{"formula": "molecule of O2 occupying an interstice of the amorphous InGaZnO4 network", "case": "at a site beside a void where it rests at charge 0 as a triplet O2 molecule, with O bonded to In at 2.62 Å, and O bonded to no metal", "xc": "HSE06 (relaxed in HSE06)", "remark": "a learned potential made the glass; not checked against measurements, and a related check on crystals missed; one site in one model; includes a lasting rearrangement of the glass", "(2−/0) charge transition level below the CBM [eV]": 0.73, "(2−/−) charge transition level below the CBM [eV]": 0.78}
{"formula": "gaseous Ni(MeCp)", "case": "name: (methylcyclopentadienyl)nickel", "xc": "binary-encounter-Bethe (BEB) theory on Hartree-Fock orbitals with an ωB97M-V threshold", "remark": "not checked against measurements; Hartree-Fock's electronic state may differ from DFT's", "peak electron-impact total ionization cross section (TICS) [Å²]": 17.0, "electron energy at the ionization cross section maximum [eV]": 80}